First-principles data

With r2SCAN with HSE06's shift, we obtain for a-Si–P–O (24.7 at.% Si, 7.4 at.% P and 67.9 at.% O) (remark: a learned potential made the glass) a theoretical Tauc gap of 7.88 eV and a refractive index at 633 nm of 1.489.

Calculations on amorphous Ga26Ge6Si6Se62 with r2SCAN with HSE06's shift (remark: a learned potential made the glass) yield a refractive index at 1550 nm of 2.436.

Calculations on a-C:H (78 at.% C and 22 at.% H, 2.392 g/cm3) with r2SCAN+rVV10 (remark: a learned potential made the glass) yield a Young's modulus of 317 GPa, a mean coordination of 3.36, a mean bond length of 1.471 Å, a formation energy of 0.379 eV/atom and a pressure of 9.1 GPa.

Calculations on amorphous Ge8P7Se54S31 with DFT (r2SCAN) (remark: a learned potential made the glass) yield a static dielectric constant of 7.47.

With r2SCAN with HSE06's shift, we obtain for a-Si–Zr–Al–O–N (21.5 at.% Si, 10 at.% Zr, 8.4 at.% Al, 29.5 at.% O and 30.7 at.% N) (remark: a learned potential made the glass) a theoretical Tauc gap of 3.82 eV and a refractive index at 633 nm of 2.029.

With r2SCAN+rVV10, we obtain for amorphous As50Ge17Se33 (remark: a learned potential made the glass) a density of 4.592 g/cm³, a Young's modulus of 23.4 GPa, a mean coordination of 2.84, a mean bond length of 2.450 Å and a formation energy of -0.0140 eV/atom.

With r2SCAN+rVV10, we obtain for amorphous Al53Y47 oxynitride with 39% N (remark: a learned potential made the glass) a density of 4.215 g/cm³, a Young's modulus of 135 GPa, a mean coordination of the cations of 4.94, a mean bond length of 2.113 Å and a formation energy of -2.69 eV/atom.

With r2SCAN with HSE06's shift, we obtain for a-Si–Al–Zr–O (20.6 at.% Si, 13.1 at.% Al, 1.8 at.% Zr and 64.5 at.% O) (remark: a learned potential made the glass) a theoretical Tauc gap of 5.83 eV and a refractive index at 633 nm of 1.576.

With r2SCAN+rVV10, we obtain for a-GeSbSe (atomic ratio Ge:Sb:Se = 30:33:37) (remark: a learned potential made the glass) a density of 5.293 g/cm³, a Young's modulus of 30.9 GPa, a mean coordination of 3.00, a mean bond length of 2.608 Å and a formation energy of -0.0420 eV/atom.

With DFT (r2SCAN), we obtain for amorphous Zr50Ta19Ti17Al14 oxide (remark: a learned potential made the glass) a static dielectric constant of 21.0.

With r2SCAN with HSE06's shift, we obtain for a-Y–Ta–O (33.6 at.% Y, 4.6 at.% Ta and 61.8 at.% O) (remark: a learned potential made the glass) a theoretical Tauc gap of 5.12 eV and a refractive index at 633 nm of 2.009.

With DFT (r2SCAN), we obtain for amorphous Sn53Zn47 oxide (remark: a learned potential made the glass) a static dielectric constant of 14.8.

Calculations on a-GeSbSe (atomic ratio Ge:Sb:Se = 22:12:66) with DFT (r2SCAN) (remark: a learned potential made the glass) yield a static dielectric constant of 11.8.

Calculations on a-Nb–Ta–Hf–O (13.3 at.% Nb, 9.7 at.% Ta, 6.5 at.% Hf and 70.5 at.% O) with r2SCAN with HSE06's shift (remark: a learned potential made the glass) yield a theoretical Tauc gap of 4.34 eV and a refractive index at 633 nm of 2.096.

With DFT (r2SCAN), we obtain for amorphous Zr93Al7 oxide (remark: a learned potential made the glass) a static dielectric constant of 23.4.

Calculations on a-Al–La–Si–O (13.2 at.% Al, 13.2 at.% La, 11.3 at.% Si and 62.3 at.% O) with r2SCAN+rVV10 (remark: a learned potential made the glass) yield a density of 4.174 g/cm³, a Young's modulus of 81.2 GPa, a mean coordination of the cations of 5.12, a mean bond length of 2.088 Å and a formation energy of -3.37 eV/atom.

Calculations on amorphous Sb40Te39Se21 with r2SCAN with HSE06's shift (remark: a learned potential made the glass; this method failed a lab check: Tauc gap, between like materials) yield a theoretical Tauc gap of 0.859 eV.

Calculations on a-In–Sn–Si–O (16.2 at.% In, 13.7 at.% Sn, 6.1 at.% Si and 64 at.% O) with DFT (r2SCAN) (remark: a learned potential made the glass) yield a static dielectric constant of 14.3.

With r2SCAN with HSE06's shift, we obtain for a-Ta–Ti–O (27.1 at.% Ta, 1.7 at.% Ti and 71.2 at.% O) (remark: a learned potential made the glass) a theoretical Tauc gap of 4.58 eV and a refractive index at 633 nm of 2.121.

Calculations on a-Hf–Si–O (22 at.% Hf, 11.3 at.% Si and 66.7 at.% O) with r2SCAN+rVV10 (remark: a learned potential made the glass) yield a density of 6.834 g/cm³, a Young's modulus of 106 GPa, a mean coordination of the cations of 5.41, a mean bond length of 1.981 Å and a formation energy of -3.43 eV/atom.

Calculations on a-Nb–Ta–Te–O (10 at.% Nb, 2.2 at.% Ta, 19.1 at.% Te and 68.7 at.% O) with r2SCAN+rVV10 (remark: a learned potential made the glass) yield a density of 5.343 g/cm³, a Young's modulus of 55.9 GPa, a mean coordination of the cations of 4.66, a mean bond length of 1.963 Å and a formation energy of -1.86 eV/atom.

Calculations on a-GeSiTe (atomic ratio Ge:Si:Te = 35:16:49) with r2SCAN with HSE06's shift (remark: a learned potential made the glass; this method failed a lab check: Tauc gap, between like materials) yield a theoretical Tauc gap of 0.512 eV.

With r2SCAN with HSE06's shift, we obtain for a-In–Sn–Ga–O (16.9 at.% In, 12.7 at.% Sn, 7.9 at.% Ga and 62.5 at.% O) (remark: a learned potential made the glass) a refractive index at 633 nm of 2.070.

With r2SCAN+rVV10, we obtain for a-Sn–Ga–Al–O (20.1 at.% Sn, 11.5 at.% Ga, 4.3 at.% Al and 64 at.% O) (remark: a learned potential made the glass) a density of 5.896 g/cm³, a Young's modulus of 124 GPa, a mean coordination of the cations of 5.34, a mean bond length of 1.995 Å and a formation energy of -1.96 eV/atom.